TmAgSi (10-10) (P-62m, no. 189), terminated by a half layer of Ag, with TmAgSi beneath; r2SCAN; work function Φ: 3.9 eV